Simulation summary

Within HSE06, alpha-Hf(HPO₄)₂·H₂O is found to have a computed band gap of 7.68 eV.
monoclinic C₁₃H₂₀O₂ (Cc, monoclinic) was studied in r²SCAN+rVV10, where its hole effective mass at 17° from the normal to the ab plane equals 3.9 m0, its hole effective mass along b equals 21 m0 and its hole mass 17° off the a-axis equals 22 m0.
C9H24Ga2N2 (P2/c) was studied in r²SCAN+rVV10 shifted to the HSE06 gap, where its RI at 589 nm (vibration direction 5° from a) equals 1.64, its index of refraction at 589 nm almost perpendicular to the ab-plane equals 1.66 and its refractive index for 589 nm light polarised parallel to the b-axis equals 1.66.
CoMn2FeN4 (I-4) was studied in r2SCAN, where its G equals 56.1 GPa, its Young's modulus E equals 151 GPa, its Poisson ratio (ν) equals 0.35, its density ρ equals 5.54 g cm⁻³, its bulk modulus under hydrostatic loading equals 168 GPa and its elastic anisotropy index Aᵁ equals 0.55.
Within r²SCAN+U shifted to the HSE06 gap, trigonal Ba₃CeFe₂O₈ (P-3m1, trigonal) is found to have a n(0) of 1.98, an ion-clamped dielectric constant of 3.93, an index of refraction at 589 nm of 2.04, a birefringence Δn at long wavelengths of 0.129, a double refraction for 589 nm light of 0.142 and an Abbe value of 22.
Within r²SCAN+rVV10, trigonal Tl₂PuBr₆ (P-31m, trigonal) is found to have a distance between the nearest plutonium and bromine atoms of 2.77 Å and a distance between the nearest thallium and bromine atoms of 3.27 Å.
monoclinic C₃H₅Cl₃MnN₂ (C2/c, monoclinic) was studied in HSE06, where its computed band gap equals 4.47 eV.
YSnTe3 (C2/m) was studied in r²SCAN+rVV10, where its G equals 11.5 GPa, its Young's modulus E equals 31.2 GPa, its Poisson ratio (ν) equals 0.36, its density ρ equals 5.91 g cm⁻³, its bulk modulus under hydrostatic loading equals 36.3 GPa and its elastic anisotropy index Aᵁ equals 7.5.
triclinic C₁₀H₁₁AuIN₃ (P-1, triclinic) was studied in r²SCAN+rVV10, where its ⟨q_Bader⟩(Au) equals 0.09 e, its ⟨q_Bader⟩(C) equals 0.25 e, its ⟨q_Bader⟩(N) equals -0.99 e, its ⟨q_Bader⟩(H) equals 0.07 e and its ⟨q_Bader⟩(I) equals -0.34 e.
tetragonal La₂TiRh₃As₄ (P-4m2, tetragonal) was studied in r2SCAN, where its elastic stiffness C11 equals 197 GPa, its elastic stiffness C12 equals 87.6 GPa, its elastic stiffness C13 equals 100 GPa, its elastic stiffness C33 equals 186 GPa, its elastic stiffness C44 equals 36.6 GPa and its elastic stiffness C66 equals 35.2 GPa.
Within HSE06, monoclinic CaAg₂AlF₈ (P2/m, monoclinic) is found to have a largest absolute integrated magnetization in any Ag atomic sphere of 0.33 μB and a largest absolute integrated magnetization in any F atomic sphere of 0.12 μB.
Within r²SCAN+rVV10, trigonal SnF₂ (P-3m1, trigonal) is found to have an electron mass m* in the basal (ab) plane of 0.87 m0 and an electron effective mass along the c axis of 0.65 m0.
K2Ru(NO)(NO2)2Cl3 (P21/m) was studied in r²SCAN shifted to the HSE06 gap, where its RI at 589 nm (vibration direction 6° from a) equals 1.80, its refractive index for 589 nm light polarised parallel to the b-axis equals 1.84 and its index of refraction at 589 nm almost perpendicular to the ab-plane equals 2.24.
Within r2SCAN, tetragonal SrCa₃Sn₁₂ (P4/mmm, tetragonal) is found to have an average interband ε₂ between 800 and 2500 nm of 92.
monoclinic Ce₄N₂S₃ (C2/m, monoclinic) was studied in r2SCAN, where its electron occupation of the 3p subshell per sulfur atom equals 4.7 and its mean energy of the filled sulfur 3p states measured from the Fermi level equals -3.94 eV.
Within r²SCAN+rVV10 shifted to the HSE06 gap, C30H26N4S4 (P-1) is found to have a 589 nm refractive index along an indicatrix axis inclined at 19° to b of 1.80, a RI at 589 nm (vibration direction 36° from a) of 2.02 and a n(589 nm) at 33° from c of 2.06.